{"compound": "VSnSe4", "space_group": "P2/m", "method": "optB86b-vdW", "calculated band gap [eV]": 0.00}
{"compound": "brookite (TiO2)", "method": "HSE", "calculated band gap [eV]": 3.83, "measured": "band gap 3.2 eV (brookite)"}
{"compound": "LuTeF", "space_group": "R-3m", "method": "GGA-PBEsol", "calculated band gap [eV]": 0.22}
{"compound": "TiSi3O8", "space_group": "R-3m", "system": "-0.75% biaxial strain in the (11-20) plane", "method": "LDA", "calculated band gap [eV]": 4.22}
{"compound": "Na3BiSe3", "space_group": "P213", "system": "at 0.5 GPa", "method": "PBE+D3(BJ)", "calculated band gap [eV]": 1.82}
{"compound": "CdNi2Si", "space_group": "P6_3/mmc", "method": "GGA-PBEsol", "calculated band gap [eV]": 0.00}
{"compound": "ordered Ga0.6Al0.4Sb", "space_group": "R3m", "method": "PBE+rVV10L", "remark": "doubtful: the gap is so narrow that the bands may be crossed or inverted", "calculated band gap [eV]": 0.14, "measured": "Ga0.6Al0.4Sb (alloy, F-43m): band gap 1.16 eV (300 K, cast ingot, p-type 8.6e17 to 2.8e18 cm-3, optical)"}
{"compound": "Ni2GaSb", "space_group": "Pmn2_1", "system": "+3.6% biaxial strain in the (001) plane", "method": "r²SCAN", "calculated band gap [eV]": 0.00}
{"compound": "Ge2ZrSnO6", "space_group": "R3m", "system": "-1% biaxial strain in the (10-10) plane", "method": "B3LYP", "calculated band gap [eV]": 4.04}
{"compound": "Sn2AsBr", "space_group": "Pmn2_1", "system": "-2% biaxial strain in the (010) plane", "method": "rev-vdW-DF2", "calculated band gap [eV]": 0.00}
{"compound": "Cu2Ti3TeP6O24", "space_group": "R3", "system": "+3% biaxial strain in the (0001) plane", "method": "PBE0+D3(BJ)", "calculated band gap [eV]": 3.08}
{"compound": "ScGaO3", "space_group": "R32", "method": "GGA-PBE", "calculated band gap [eV]": 3.97}
{"compound": "defect chalcopyrite CdGa2S4", "method": "HSE06@PBE", "calculated band gap [eV]": 3.17, "measured": "band gap 3.44 eV (single crystal, photoelectric measurements)"}
{"compound": "ordered CdS0.5Te0.5", "space_group": "P3m1", "method": "optB88-vdW", "calculated band gap [eV]": 0.00}
{"compound": "Bi4P2Te5Se", "space_group": "P3m1", "system": "-1% biaxial strain in the (10-10) plane", "method": "GGA-PBEsol", "calculated band gap [eV]": 0.00}
{"compound": "WMoTe4", "system": "sheet, +0.8% biaxial strain in its plane", "method": "GGA-PBE", "remark": "doubtful: the k-points may have missed a band edge, or a crossing of bands", "calculated band gap [eV]": 0.98}